an O vacancy near the interface of nitrided SiO2 on the polar faces of 4H-SiC, 0.9 Å into the amorphous SiO2 from interface 1, the Si face, (0001), of 4H-SiC against nitrided SiO2, at a site bonded to 2 Si | TASK (remark: one site in one model; the same calculation in HSE06 missed its lab check) | effective correlation energy U (charge +1) -0.35 eV
V_O near the a-Al2O3/a-InGa3Zn2O8 interface, a-InGa3Zn2O8 side, 5.0 Å from interface 2, local coordination 2 Ga + 2 Zn | DFT-HSE06 (remark: one site in one model; not converged with the cell's size; a lower structure may be missing; this method missed its lab check) | effective correlation energy U (charge +1) -0.94 eV
H interstitial near the amorphous Al2O3/amorphous InGaZnO4 interface, 4.5 Å from interface 1 in a-InGaZnO4, bonded to 1 O for q = +1 and to 1 Ga for q = -1 | DFT-HSE06 (remark: one site in one model; the H stays a proton, with its electrons on the stack's own atoms; its depth differs with its charge; this method missed its lab check) | effective correlation energy U (charge 0) -2.02 eV
O-site N dopant in a-InGaZnO4 (3 K/ps quench), O site, original bond lengths Zn–O 1.96 Å, Ga–O 2.02 Å, In–O 2.19 and 2.26 Å | DFT-r2SCAN (remark: a learned potential made the glass; not checked against measurements, and a related check on crystals missed; a single hole may be bound too weakly; one site in one model) | effective correlation energy U -0.16 eV